formula & case & theory & remark & lower bound on the base-10 logarithm of the uptake rate on Ru(0001) relative to SiOCH at 150 °C & lower bound on the base-10 logarithm of the uptake rate on Ru(0001) relative to SiOCH at 250 °C & lower bound on the base-10 logarithm of the uptake rate on Ru(0001) relative to SiOCH at 350 °C & upper limit of log10(R_Ru(0001)/R_SiOCH) for uptake at 150 °C & upper limit of log10(R_Ru(0001)/R_SiOCH) for uptake at 250 °C & upper limit of log10(R_Ru(0001)/R_SiOCH) for uptake at 350 °C \\
\hline
bare Ru(0001) versus methylated amorphous SiO2 (a model of SiOCH), with 2.8 Si-CH3 and 1.4 OH per nm² & initial uptake of RuO4 after the inhibitor bis(dimethylamino)dimethylsilane (100 Pa; a full layer wherever it stays), precursor at 10 Pa & transition-state theory on optB88-vdW//r²SCAN+rVV10 (no better than guessing on published processes) & r2SCAN+rVV10 missed its lab check on sticking probabilities; first steps on ideal surfaces, not a film's selectivity; one patch of a glass that a learned potential made; the limits are for a further step that takes 1 s or no time; the slab may have a lower form; this approach missed its lab check on selectivity; uptake on Ru(0001) is rough; uptake on SiOCH may be too low & 0.1 & 0.3 & 0.6 & 2.8 & 5.5 & 7.3 \\